| formula | space group | theory | calculated smallest direct gap [eV] |
|---|---|---|---|
| IrTl2F6 | P-3m1, no. 164 | HSE | 2.05 |